Computed values

According to HSE06 on r²SCAN+rVV10 geometries, B dopant on the Al sublattice at the (11-20)-plane 180° domain wall in wurtzite AlN (armchair-type inversion boundary, defect charge 0, wall area per defect 107 Å²) (remark: not checked against measurements) has a defect–domain-wall binding energy (positive = attractive) of 0.218 eV and an absolute domain-to-domain energy difference of the defect of 0.000 eV.
At the rev-vdW-DF2 level, CH2CCCHCHC(a) → CHCCCHCHC(a) + H(a) on NiSi(111)-Ni/Si shows a C-H bond length in the transition state (breaking bond) of 1.62 Å, an absolute value of the transition-state imaginary frequency, frozen slab of 1079 cm^-1, a q_Bader(ads) at the TS of -3.58 e and an E_ZPE(TS) − E_ZPE(IS) of -0.17 eV.
At the r²SCAN+rVV10 level, an isolated slab with 6 metal-atom layers built from bulk ferroelectric Pca21 ZrO2 in the (100) orientation (polar axis c, 1×2 cell, bare, doped with 2 N for O and 1 O vacancy per 51 Å² cell, dopants in the middle layers) (remark: not checked against measurements; the doped film is only metastable; the k-mesh can miss a band edge) shows an ionisation energy on the higher-vacuum-level side of 7.20 eV, an IP (surface with the lower vacuum level) of 7.03 eV, an electron affinity (E_vac − EC), higher-E_vac face of 3.79 eV, a χ (surface with lower E_vac) of 3.63 eV and a calculated electronic band gap (counting any surface states) of 3.41 eV.
According to LAK on r²SCAN geometries, an H atom (neighbours Zn at 1.67 Å (which has 3 O), In at 1.81 Å (4 O); nearest O at 2.27 and 2.60 Å) at an O vacancy holding two H (charge +1; as two H on metals; the missing O was bonded to 1 In and 3 Zn; nearest metals Zn at 1.8 Å, Zn at 2.1 Å, In at 2.1 Å, Zn at 2.6 Å and Zn at 3.5 Å) in a-In–Ga–Zn–O with cation ratio In:Ga:Zn = 1:1:2 (remark: a learned potential made the glass; this form is never the stable one in HSE06) has a s-projected atomic spin population (PAW sphere) of 0.080 electrons.